{"formula": "atomic H adsorbed on Mo(110) precovered with 1.7 PhMe per nm²", "case": "1.75 nm² cell", "xc": "RPBE//rev-vdW-DF2", "remark": "the same calculation in rev-vdW-DF2 missed its lab check on clean surfaces; the search may have missed a lower arrangement of the layer", "energy of formation from H2(g) [eV]": -0.65}
{"formula": "non-crystalline TiSi2O6", "case": "one Ar atom, at one cell's bottleneck, in a ring of 3 Ti, 4 Si and 7 O atoms, centred 2.19 Å from the nearest atom of the undisturbed glass, closest contact Ar to O 2.59 Å", "xc": "PBE0-D3(BJ) on r2SCAN+rVV10 geometries", "remark": "not checked against measurements; a learned potential made the glass", "overall permeation barrier along the optimal minimum-energy path (MEP) through the glass, referenced to the isolated gas species [eV]": 1.52}